DFT results

According to r²SCAN ΔSCF on r²SCAN+rVV10 geometries, a surface Zr atom (bonded to 6 O, and to N of the adsorbate; 0.8 Å below the adsorbate-free surface's top heavy atom) beside intact adsorbed SiMe3(NMe2) on pristine monoclinic ZrO2(-111) (coverage 0.75 per nm²) (remark: its lab check passed, but had no case like this; less sure for a transition metal in a compound) has a Zr 3d5/2 chemical shift referenced to the substrate's own Zr 3d5/2 line of -0.11 eV, an initial-state term of ΔE_B(Zr 3d5/2) relative to the substrate line of -0.13 eV and a core-hole screening contribution to the Zr 3d5/2 BE shift relative to the substrate signal of 0.02 eV.